Formula & System & Method & Remark & Result \\
\hline
ferroelectric orthorhombic HfO2 & Al_Hf–Si_Hf pair, minimum-energy configuration at every charge state & DD-r2SCAN & not checked against measurements & lowest principal value of the elastic dipole (positive if it expands the crystal) (charge -3, Fermi level at the valence band top) 2.0 eV; middle principal value of the elastic dipole (positive if it expands the crystal) (charge -3, Fermi level at the valence band top) 14.5 eV; highest principal value of the elastic dipole (positive if it expands the crystal) (charge -3, Fermi level at the valence band top) 25.3 eV \\
baddeleyite (O2Zr) & La_Zr–Nb_Zr pair, minimum-energy configuration at every charge state & DD-r2SCAN & the supercell may bias an open shell's anisotropy; not checked against measurements & lowest principal value of the elastic dipole (positive if it expands the crystal) (charge -1, Fermi level at the valence band top) 8.7 eV; middle principal value of the elastic dipole (positive if it expands the crystal) (charge -1, Fermi level at the valence band top) 15.5 eV; highest principal value of the elastic dipole (positive if it expands the crystal) (charge -1, Fermi level at the valence band top) 20.3 eV \\